formula, space group, system, theory, remark, spin population summed over all F atoms [electrons], spin population summed over all Ga atoms [electrons], spin population summed over all N atoms [electrons]
wurtzite GaN, P63mc, "F on N's site next to a vacancy of Ga, charge +1, spin 1, about Cs symmetry", hybrid DFT (HSE06), the ground state is unsure, 0.00, -0.03, 2.02